First-principles data

With DFT-PBEsol, we obtain for Hf3TaPd2Si4 in Cm an energy of formation of -0.86 eV per atom.
Calculations on CuIrS2 in P21/m with N12 (remark: doubtful) yield an energy of formation of -0.24 eV per atom.
With DFT-r2SCAN, we obtain for Cu2Zr8InMg in I4/mmm, #139 an energy of formation of -0.16 eV per atom.
Calculations on Nb2ScSi in P4/mmm, #123 with optB86b-vdW yield an energy of formation of -0.28 eV per atom.
Calculations on chalcopyrite MgGeSb2 with PET-OMat-S (machine-learned potential) yield an energy of formation of -0.05 eV per atom.
Calculations on NiCuYGe2 in I-4m2, #119 with OFR2 (remark: doubtful: it includes the strain energy of another functional's geometry) yield an energy of formation of -0.63 eV per atom.
Calculations on AlTlS2 in I-4m2, #119 with DFT-PBEsol yield an energy of formation of -0.81 eV per atom.
With r²SCAN+SOC, we obtain for AlInZr2 in P4/mmm, #123 an energy of formation of -0.48 eV per atom.
Calculations on MgCd2ZnTe4 in P-42m with DFT (LDA) (remark: doubtful: it includes the strain energy of another functional's geometry) yield an energy of formation of -0.46 eV per atom.
With DFT-PBEsol, we obtain for Mg2Si2PSbAs2 in C2, #5 an energy of formation of -0.24 eV per atom.
With DFT-r2SCAN, we obtain for Sn2K2PSb in P3m1, #156 an energy of formation of -0.41 eV per atom.
With DFT-PBEsol, we obtain for V2NbHfC4 in Cmmm, #65 an energy of formation of -0.55 eV per atom.
With DFT-PBEsol, we obtain for Nb2Zr2CB3 in Cmmm, #65 an energy of formation of -0.64 eV per atom.
With PET-OMAD-S (machine-learned potential), we obtain for Ba3SSe2 in C2/c, #15 an energy of formation of -2.05 eV per atom.
With DFT-r2SCAN, we obtain for Cd6PtPdSr2 in Amm2, #38 an energy of formation of -0.44 eV per atom.
Calculations on inverse Heusler SnRuMn2 with PET-OMat-S (machine-learned potential) yield an energy of formation of 0.02 eV per atom.
With r²SCAN+rVV10, we obtain for Cd4SSeTe2 in R3m, #160 (remark: doubtful: it includes the strain energy of another functional's geometry) an energy of formation of -0.60 eV per atom.
With PET-MAD-S 1.6+D3(BJ) (machine-learned potential), we obtain for LaRb2CsI6 in R3, #146 an energy of formation of -1.97 eV per atom.
With DFT-PBEsol, we obtain for AlGa3As2Sb2 in Pmm2, #25 an energy of formation of -0.19 eV per atom.
With optB88-vdW, we obtain for InCs2Br5 in P4/mmm, #123 an energy of formation of -1.69 eV per atom.
Calculations on Mg3ZnSn2O8 in R-3m with DFT-r2SCAN yield an energy of formation of -2.26 eV per atom.
Calculations on YCaB2O6 in R-3, #148 with BLYP yield an energy of formation of -2.95 eV per atom.
With DFT-r2SCAN, we obtain for Sc4S3O3 in C2, #5 an energy of formation of -2.94 eV per atom.
Calculations on CuCrSi2Te6 in R3, #146 with DFT-r2SCAN (remark: doubtful: it includes the strain energy of another functional's geometry) yield an energy of formation of -0.14 eV per atom.